Y2IrPdC (space group P4/mmm)
functional: HSE06
atomic volume: 18.8 A^3/atom

Ag4Zn (space group Immm, #71)
functional: r²SCAN
atomic volume: 16.6 A^3/atom

Ta3NbAl4 (space group Pm, #6)
functional: PBEsol
atomic volume: 16.4 A^3/atom

CsRbPb2STe2 (space group Cm, #8)
functional: PBEsol
atomic volume: 41.5 A^3/atom

Sc2InN3 (space group P-3m1, #164), +0.5% [0001] uniaxial strain
functional: rSCAN
atomic volume: 11.9 A^3/atom

Mg3ZnHg2O6 (space group Pm, #6)
functional: r²SCAN+D3(BJ)-ATM
atomic volume: 11.7 A^3/atom

CaNi2Ge2 (space group I4/mmm, #139)
functional: r²SCAN
atomic volume: 16.4 A^3/atom

Hf2Ta3Pt (space group R-3m, #166)
functional: rev-vdW-DF2
atomic volume: 19.1 A^3/atom